gaseous POF2, name: difluorooxophosphorus
functional: ωB97M-V//ωB97X-D3(BJ)
O 2p contribution to the orbital occupied by the extra electron at the optimized anion geometry: 40 %
P 3s contribution to the orbital occupied by the extra electron at the optimized anion geometry: 23 %
P 3p contribution to the orbital occupied by the extra electron at the optimized anion geometry: 18 %
F 2p contribution to the orbital occupied by the extra electron at the optimized anion geometry: 13 %
portion of the geometry-optimised anion's extra-electron orbital falling outside the shells occupied in the free atoms: 6 %
root-mean-square radius of the excess electron's orbital at the optimized anion geometry: 1.6 Å

gaseous Sn(OH)3, name: trihydroxotin
functional: ωB97M-V//ωB97X-D3(BJ)
O 2p contribution to the orbital occupied by the extra electron at the optimized anion geometry: 34 %
Sn 5s contribution to the orbital occupied by the extra electron at the optimized anion geometry: 32 %
Sn 5p contribution to the orbital occupied by the extra electron at the optimized anion geometry: 26 %
root-mean-square radius of the excess electron's orbital at the optimized anion geometry: 2.0 Å

gaseous InO, name: indium monoxide
functional: ωB97M-V//ωB97X-D3(BJ)
O 2p contribution to the orbital occupied by the extra electron at the optimized anion geometry: 62 %
In 5s contribution to the orbital occupied by the extra electron at the optimized anion geometry: 16 %
In 5p contribution to the orbital occupied by the extra electron at the optimized anion geometry: 13 %
portion of the geometry-optimised anion's extra-electron orbital falling outside the shells occupied in the free atoms: 8 %
root-mean-square radius of the excess electron's orbital at the optimized anion geometry: 2.0 Å

gaseous CH3OO, name: methylperoxyl radical
functional: ωB97M-V//ωB97X-D3(BJ)
O 2p contribution to the orbital occupied by the extra electron at the optimized anion geometry: 94 %
root-mean-square radius of the excess electron's orbital at the optimized anion geometry: 1.2 Å

gaseous CF3OO, name: trifluoromethylperoxyl radical
functional: ωB97M-V//ωB97X-D3(BJ)
O 2p contribution to the orbital occupied by the extra electron at the optimized anion geometry: 97 %
root-mean-square radius of the excess electron's orbital at the optimized anion geometry: 1.1 Å

gaseous RuO3, name: ruthenium trioxide
functional: ωB97M-V//ωB97X-D3(BJ)
O 2p contribution to the orbital occupied by the extra electron at the optimized anion geometry: 52 %
Ru 4d contribution to the orbital occupied by the extra electron at the optimized anion geometry: 46 %
root-mean-square radius of the excess electron's orbital at the optimized anion geometry: 1.4 Å

gaseous HO2, name: hydroperoxyl radical
functional: ωB97M-V//ωB97X-D3(BJ)
O 2p contribution to the orbital occupied by the extra electron at the optimized anion geometry: 98 %
root-mean-square radius of the excess electron's orbital at the optimized anion geometry: 1.1 Å

gaseous IrO2(OH)2, name: dihydroxodioxoiridium
functional: ωB97M-V//ωB97X-D3(BJ)
O 2p contribution to the orbital occupied by the extra electron at the optimized anion geometry: 91 %
Ir 5d contribution to the orbital occupied by the extra electron at the optimized anion geometry: 7 %
root-mean-square radius of the excess electron's orbital at the optimized anion geometry: 1.9 Å

gaseous SbO(OH)2, name: dihydroxooxoantimony
functional: ωB97M-V//ωB97X-D3(BJ)
O 2p contribution to the orbital occupied by the extra electron at the optimized anion geometry: 81 %
Sb 5p contribution to the orbital occupied by the extra electron at the optimized anion geometry: 7 %
Sb 5s contribution to the orbital occupied by the extra electron at the optimized anion geometry: 7 %
root-mean-square radius of the excess electron's orbital at the optimized anion geometry: 1.6 Å

gaseous MnO2, name: manganese dioxide
functional: ωB97M-V//ωB97X-D3(BJ)
O 2p contribution to the orbital occupied by the extra electron at the optimized anion geometry: 73 %
Mn 3d contribution to the orbital occupied by the extra electron at the optimized anion geometry: 25 %
root-mean-square radius of the excess electron's orbital at the optimized anion geometry: 1.4 Å

gaseous FeO(OH)2, name: dihydroxooxoiron
functional: ωB97M-V//ωB97X-D3(BJ)
O 2p contribution to the orbital occupied by the extra electron at the optimized anion geometry: 90 %
Fe 3d contribution to the orbital occupied by the extra electron at the optimized anion geometry: 8 %
root-mean-square radius of the excess electron's orbital at the optimized anion geometry: 1.2 Å

gaseous GeO(OH)2, name: dihydroxooxogermanium
functional: ωB97M-V//ωB97X-D3(BJ)
O 2p contribution to the orbital occupied by the extra electron at the optimized anion geometry: 42 %
Ge 4s contribution to the orbital occupied by the extra electron at the optimized anion geometry: 24 %
Ge 4p contribution to the orbital occupied by the extra electron at the optimized anion geometry: 22 %
portion of the geometry-optimised anion's extra-electron orbital falling outside the shells occupied in the free atoms: 7 %
root-mean-square radius of the excess electron's orbital at the optimized anion geometry: 1.9 Å

gaseous SbOF2, name: difluorooxoantimony
functional: ωB97M-V//ωB97X-D3(BJ)
O 2p contribution to the orbital occupied by the extra electron at the optimized anion geometry: 74 %
Sb 5s contribution to the orbital occupied by the extra electron at the optimized anion geometry: 9 %
Sb 5p contribution to the orbital occupied by the extra electron at the optimized anion geometry: 7 %
F 2p contribution to the orbital occupied by the extra electron at the optimized anion geometry: 7 %
root-mean-square radius of the excess electron's orbital at the optimized anion geometry: 1.6 Å

gaseous GeOBr, name: bromooxogermanium
functional: ωB97M-V//ωB97X-D3(BJ)
O 2p contribution to the orbital occupied by the extra electron at the optimized anion geometry: 42 %
Br 4p contribution to the orbital occupied by the extra electron at the optimized anion geometry: 31 %
Ge 4s contribution to the orbital occupied by the extra electron at the optimized anion geometry: 15 %
Ge 4p contribution to the orbital occupied by the extra electron at the optimized anion geometry: 8 %
root-mean-square radius of the excess electron's orbital at the optimized anion geometry: 2.1 Å

gaseous FeOCl2, name: dichlorooxoiron
functional: ωB97M-V//ωB97X-D3(BJ)
O 2p contribution to the orbital occupied by the extra electron at the optimized anion geometry: 88 %
Fe 3d contribution to the orbital occupied by the extra electron at the optimized anion geometry: 6 %
Cl 3p contribution to the orbital occupied by the extra electron at the optimized anion geometry: 5 %
root-mean-square radius of the excess electron's orbital at the optimized anion geometry: 1.2 Å

gaseous SiO(OH)2, name: dihydroxooxosilicon
functional: ωB97M-V//ωB97X-D3(BJ)
O 2p contribution to the orbital occupied by the extra electron at the optimized anion geometry: 28 %
Si 3s contribution to the orbital occupied by the extra electron at the optimized anion geometry: 27 %
Si 3p contribution to the orbital occupied by the extra electron at the optimized anion geometry: 24 %
portion of the geometry-optimised anion's extra-electron orbital falling outside the shells occupied in the free atoms: 14 %
root-mean-square radius of the excess electron's orbital at the optimized anion geometry: 1.9 Å

gaseous RuOF, name: fluorooxoruthenium
functional: ωB97M-V//ωB97X-D3(BJ)
remark: a ground state's spin is unsure
O 2p contribution to the orbital occupied by the extra electron at the optimized anion geometry: 59 %
Ru 4d contribution to the orbital occupied by the extra electron at the optimized anion geometry: 34 %
root-mean-square radius of the excess electron's orbital at the optimized anion geometry: 1.4 Å

gaseous Ge(O)H, name: hydridooxogermanium
functional: ωB97M-V//ωB97X-D3(BJ)
O 2p contribution to the orbital occupied by the extra electron at the optimized anion geometry: 47 %
Ge 4p contribution to the orbital occupied by the extra electron at the optimized anion geometry: 19 %
H 1s contribution to the orbital occupied by the extra electron at the optimized anion geometry: 18 %
Ge 4s contribution to the orbital occupied by the extra electron at the optimized anion geometry: 12 %
portion of the geometry-optimised anion's extra-electron orbital falling outside the shells occupied in the free atoms: 4 %
root-mean-square radius of the excess electron's orbital at the optimized anion geometry: 1.9 Å

gaseous InOBr, name: bromooxoindium
functional: ωB97M-V//ωB97X-D3(BJ)
O 2p contribution to the orbital occupied by the extra electron at the optimized anion geometry: 79 %
In 5s contribution to the orbital occupied by the extra electron at the optimized anion geometry: 10 %
Br 4p contribution to the orbital occupied by the extra electron at the optimized anion geometry: 4 %
root-mean-square radius of the excess electron's orbital at the optimized anion geometry: 1.7 Å

gaseous CCl3O, name: trichloromethoxy radical
functional: ωB97M-V//ωB97X-D3(BJ)
O 2p contribution to the orbital occupied by the extra electron at the optimized anion geometry: 53 %
Cl 3p contribution to the orbital occupied by the extra electron at the optimized anion geometry: 46 %
root-mean-square radius of the excess electron's orbital at the optimized anion geometry: 1.8 Å

gaseous SnOI, name: iodooxotin
functional: ωB97M-V//ωB97X-D3(BJ)
O 2p contribution to the orbital occupied by the extra electron at the optimized anion geometry: 60 %
I 5p contribution to the orbital occupied by the extra electron at the optimized anion geometry: 19 %
Sn 5s contribution to the orbital occupied by the extra electron at the optimized anion geometry: 11 %
Sn 5p contribution to the orbital occupied by the extra electron at the optimized anion geometry: 6 %
root-mean-square radius of the excess electron's orbital at the optimized anion geometry: 2.1 Å

gaseous Sn(O)Me, name: methyloxotin
functional: ωB97M-V//ωB97X-D3(BJ)
O 2p contribution to the orbital occupied by the extra electron at the optimized anion geometry: 58 %
C 2p contribution to the orbital occupied by the extra electron at the optimized anion geometry: 12 %
Sn 5s contribution to the orbital occupied by the extra electron at the optimized anion geometry: 11 %
Sn 5p contribution to the orbital occupied by the extra electron at the optimized anion geometry: 10 %
portion of the geometry-optimised anion's extra-electron orbital falling outside the shells occupied in the free atoms: 5 %
root-mean-square radius of the excess electron's orbital at the optimized anion geometry: 2.0 Å

gaseous TeO2Cl, name: chlorodioxotellurium
functional: ωB97M-V//ωB97X-D3(BJ)
O 2p contribution to the orbital occupied by the extra electron at the optimized anion geometry: 69 %
Te 5s contribution to the orbital occupied by the extra electron at the optimized anion geometry: 9 %
Te 5p contribution to the orbital occupied by the extra electron at the optimized anion geometry: 9 %
Cl 3p contribution to the orbital occupied by the extra electron at the optimized anion geometry: 8 %
portion of the geometry-optimised anion's extra-electron orbital falling outside the shells occupied in the free atoms: 5 %
root-mean-square radius of the excess electron's orbital at the optimized anion geometry: 1.9 Å

gaseous Ge(OMe)3, name: trimethoxogermanium
functional: ωB97M-V//ωB97X-D3(BJ)
O 2p contribution to the orbital occupied by the extra electron at the optimized anion geometry: 33 %
Ge 4p contribution to the orbital occupied by the extra electron at the optimized anion geometry: 30 %
Ge 4s contribution to the orbital occupied by the extra electron at the optimized anion geometry: 26 %
C 2p contribution to the orbital occupied by the extra electron at the optimized anion geometry: 5 %
root-mean-square radius of the excess electron's orbital at the optimized anion geometry: 1.9 Å